Computed values

Crystal	Case	Method	Remark	Adsorption energy (negative if bound) [eV]
CF2 on the (101) surface of α-cristobalite SiO2 carrying 4.9 Si–CH3 groups per nm²	not dissociated, surface concentration 0.61E14 cm-2	RPBE-D3//r2SCAN+rVV10	not checked against measurements; at best metastable, as a reacted form is lower in r2SCAN+rVV10	-0.11
EtSH adsorbed on Si(100)-(2×1), with one H on each dimer atom	not dissociated, surface concentration 0.85E14 cm-2	RPA@PBEsol//r2SCAN+rVV10	not checked against measurements	-0.22